Y6WO12 (R-3), +2% uniaxial strain along [0001] / PBEsol / mean electron effective mass 4.99 electron masses
hexagonal La₂O₃, applied [0001]–[11̄00] shear of +2.4% / WC (remark: doubtful) / mean electron effective mass 1.37 electron masses
Ag₂ZnSiSSe₃ (Cm, No. 8), (001) in-plane biaxial strain of +2.4% / r2SCAN / mean electron effective mass 0.15 electron masses
C₄H₉NO₂Se (P1̄, No. 2), uniaxial [010] strain of +0.5% / HSE06+D3(BJ) (remark: doubtful) / mean electron effective mass 1.91 electron masses
NaLaIn2Cl6 (R3) / PBEsol (remark: doubtful) / mean electron effective mass 6.50 electron masses
BaPtTeS₆ (P312, No. 149) / r2SCAN / mean electron effective mass 0.71 electron masses
C14H8S2 (P21/c), at 2 GPa / optB88-vdW / mean electron effective mass 1.84 electron masses
monoclinic Gd₂O₃ (C2/m, No. 12) / PBEsol (remark: doubtful) / mean electron effective mass 3.65 electron masses
Mg₂Zn₂SiGeO₈ (Cm, No. 8), at p = 16 GPa / TPSS / mean electron effective mass 0.33 electron masses
Pt₂AgS₄ (P2/m, No. 10) / r2SCAN / mean electron effective mass 0.29 electron masses
C₃HClTe₃ (P2₁/c, No. 14) / HSE06+D3(BJ) / mean electron effective mass 1.02 electron masses
wurtzite CdSe (P6₃mc, No. 186), uniaxial [11̄00] strain of +2.4% / mBJ / mean electron effective mass 0.17 electron masses [measured: unstrained CdSe (wurtzite, P63mc): electron mass 0.13 m_e (300 K)]
Li₂HgSiS₂Se₂ (Fmm2, No. 42) / HSE06 / mean electron effective mass 0.22 electron masses
Cd₃Be₂S₅ (Imm2, No. 44) / PBEsol / mean electron effective mass 0.21 electron masses
CsInAs (C2/m, No. 12) / PBEsol / mean electron effective mass 0.25 electron masses
tetragonal PtS / rSCAN / mean electron effective mass 1.07 electron masses
C7H3AtN4 (P21), at 1.5 GPa / LDA (remark: doubtful) / mean electron effective mass 6.61 electron masses
K₅AgO₂Te (P4/mmm, No. 123) / PBEsol (remark: doubtful) / mean electron effective mass 0.55 electron masses
thortveitite (Sc₂Si₂O₇) (C2/m, No. 12) / r2SCAN / mean electron effective mass 1.96 electron masses
NaLiH₂S₂ (Pm, No. 6) / SCAN / mean electron effective mass 0.51 electron masses
CuNCO (Cm, No. 8), uniaxially strained by +3.6% along [010], zero transverse strain / HSE06 / mean electron effective mass 1.29 electron masses
C12H8N2O4 (P-1) / HSEsol / mean electron effective mass 0.94 electron masses
In₂TiBr₂I₄ (C2/m, No. 12) / HSE06 / mean electron effective mass 1.37 electron masses
BeSc₂SiN₄ (I4̄2m, No. 121), with the lattice vectors of BeAl₂SiN₄ / PBEsol / mean electron effective mass 0.43 electron masses